DFT results

compound, symmetry, case, theory, result
adsorbate-free Cu (100) facet, -, "S atom (bonded to H and C, and to 2 Cu of the surface) of intact adsorbed EtSH, at a coverage of 0.99/nm²", r2SCAN on r2SCAN+rVV10 geometries, "ground-state partial charge on S from Bader analysis -0.06 e; final-state Bader charge of S, including the core-hole charge -0.20 e; gain in QTAIM electron population of the adsorbate due to the core hole (exaggerates the charge transfer) 0.72"
TaC (tantalum(IV) carbide), "Fm-3m, #225", "S at a vacancy trap on the C sublattice, S adjacent to 6 Ta and 12 C", DFT-r2SCAN, S Bader charge -1.31 e; volume of the S atom's Bader basin 15.8 Å³
TiSi2 (titanium disilicide), "Cmcm, #63", "S_i, additional low-lying site, S located 1.13 Å from the nearest unrelaxed Si position and adjacent to 2 Si and 3 Ti, host Si relaxed away from the lattice sites", DFT-r2SCAN, S Bader charge -1.52 e; volume of the S atom's Bader basin 16.1 Å³
Co (cobalt metal), "P63/mmc, #194", "S_i, FM state, most stable position, S 7-fold coordinated to Co", RPBE, S Bader charge -0.70 e; volume of the S atom's Bader basin 11.8 Å³; magnetic moment on the S atom 0.01 μB; total magnetic moment difference M_defect − M_perfect -2.9 μB
Ru (elemental ruthenium), "P63/mmc, #194", "S_i, most favorable position, S 6-fold coordinated by Ru", DFT-r2SCAN, S Bader charge -0.49 e; volume of the S atom's Bader basin 10.2 Å³
2H-moly disulfide, -, "nearest-neighbor Nb_Mo–N_S pair, 2H phase, at the experimental lattice parameters, q = 0", DFT-r2SCAN, mean Bader charge on 2 S atoms at 4.0 Å from the defect centre -0.63 e; net Bader charge of one molybdenum atom located 4.1 Å from the centre of the defect 1.26 e